When substitutional F at the O site in amorphous InGaZnO4 (first shell of the O site before the defect is introduced: Ga at 1.89 Å, Zn at 1.95 Å, In at 2.12 Å) is calculated with HSE06 (relaxed in HSE06) (remark: a learned potential made the glass; not checked against measurements; one site in one model), the ΔE for filling V_O with ½F2 (q = 0 → +1, EF = E_CBM, negative if favorable) is -4.83 eV and the ΔE for filling V_O with ½F2 (q = +2 → +1, EF = E_CBM, negative if favorable) is -4.94 eV.

We ran RPBE on the (33-64)[1-100] symmetric tilt grain boundary in hcp Ru (remark: the same calculation in r2SCAN missed its lab check; a lower structure may exist; may depend on the cell's size) and found that its specific grain boundary energy is 1.939 J/m².